Computed values

According to r2SCAN molecular dynamics, the recoil ejection of Si2HF3 from the surface of Si(111), with one H on each top Si atom, then modified (added HF: 2.6 per nm²) (kick along the outward normal to the group Si2HF3 as a whole, which has 2 Si-Si bonds to the surface and whose Si lies 2.96 Å below the highest atom, 1.15 nm² cell at 0 K, one trajectory after a recoil of 15.97 eV) has a sum of the sphere-projected local magnetic moments on the Si2HF3 at 10.3 fs of 0.00 Bohr magnetons, a sum of the sphere-projected local magnetic moments on the Si2HF3 at 20.8 fs of 0.00 Bohr magnetons, a sum of the sphere-projected local magnetic moments on the Si2HF3 at 31.3 fs of 0.00 Bohr magnetons, a sum of the sphere-projected local magnetic moments on the Si2HF3 at 41.8 fs of 0.00 Bohr magnetons, a sum of the sphere-projected local magnetic moments on the Si2HF3 at 55.3 fs of 0.40 Bohr magnetons and a sum of the sphere-projected local magnetic moments on the Si2HF3 at 67.3 fs of 0.43 Bohr magnetons.